Computed values

[r2SCAN+rVV10] free-standing ZrO2 slab (parent phase: polar orthorhombic Pca21, orientation: (001), cation layers: 6), biaxially strained by +3%, positive and negative faces capped with OH⁻ and H⁺ respectively, 1 of each per 28 Å² cell, polar axis [001] (remark: not checked against measurements): avg. OH–cation bond length (CN 2, positive polar face) = 2.30 angstrom, mean Bader charge on OH bonded to 2 cations at the positive polar face = -0.72 e
[r2SCAN+rVV10] isolated slab with 2 metal-atom layers built from bulk P21/c HfO2 in the (-111) orientation, double-sided H2O adsorption, 4 per side per 44 Å² cell (remark: not checked against measurements): average bond length d_avg between surface OH and its 2 coordinating cations = 2.18 angstrom, avg. OH Bader charge (at the surface, bound to 2 cations) = -0.69 e, average Bader charge of surface H2O not bonded to any cation = -0.02 e, average M–H2O bond length for surface H2O coordinated to 1 cation = 2.33 angstrom, average Bader charge of surface H2O bonded to 1 cation = 0.00 e
[r2SCAN+rVV10] unsupported 6-cation-layer Hf0.5Zr0.5O2 (110) slab cleaved from the tetragonal P42/nmc phase, 3.6 x 3.6 x 5.2 Å reference cell for hkl, interleaved Hf and Zr planes, top and bottom surfaces each with 1 HF adsorbed per 26 Å² cell (remark: not checked against measurements; it may have no barrier to the lower form; only metastable): average bond length d_avg between surface OH and its 2 coordinating cations = 2.21 angstrom, avg. OH Bader charge (at the surface, bound to 2 cations) = -0.69 e
[r2SCAN+rVV10] free-standing (01-11) film of 6 cation layers cut from hexagonal (P-3m1) La2O3, indices based on a 3.9 × 3.9 × 6.1 Å unit cell, 2×1 supercell, coverage of 3 H2O per 55 Å² on each side (remark: not checked against measurements): average bond length d_avg between surface OH and its 2 coordinating cations = 2.54 angstrom, avg. OH Bader charge (at the surface, bound to 2 cations) = -0.76 e, average bond length d_avg between surface OH and its 3 coordinating cations = 2.57 angstrom, avg. OH Bader charge (at the surface, bound to 3 cations) = -0.76 e, average bond length d_avg between surface OH and its 5 coordinating cations = 2.73 angstrom, avg. OH Bader charge (at the surface, bound to 5 cations) = -0.77 e
[r2SCAN+rVV10] a free-standing (001) film of 6 cation layers cut from θ (C2/m) Al2O3, indexed on a 11.8 × 2.9 × 5.6 Å cell, 2×1 cell, with 2 H2O taken up on each face per 34 Å² cell (remark: not checked against measurements): average bond length d_avg between surface OH and its 2 coordinating cations = 1.84 angstrom, avg. OH Bader charge (at the surface, bound to 2 cations) = -0.84 e
[r2SCAN+rVV10] a free-standing (110) film of 4 cation layers cut from rutile (P42/mnm) TiO2, 2×1 cell, with 5 H2O taken up on each face per 38 Å² cell (remark: not checked against measurements): average bond length d_avg between surface OH and its 2 coordinating cations = 2.00 angstrom, avg. OH Bader charge (at the surface, bound to 2 cations) = -0.62 e, average Bader charge of surface H2O not bonded to any cation = 0.01 e, average M–H2O bond length for surface H2O coordinated to 1 cation = 2.20 angstrom, average Bader charge of surface H2O bonded to 1 cation = 0.01 e
[r2SCAN+rVV10] freestanding 6-cation-layer (001) slab cleaved from bulk C2/m β-Ga2O3, indices based on a 12.2 × 3.0 × 5.8 Å unit cell, 2×1 supercell, coverage of 5 H2O per 37 Å² on each side (remark: not checked against measurements): average bond length d_avg between surface OH and its 2 coordinating cations = 1.94 angstrom, avg. OH Bader charge (at the surface, bound to 2 cations) = -0.66 e, average Bader charge of surface H2O not bonded to any cation = 0.01 e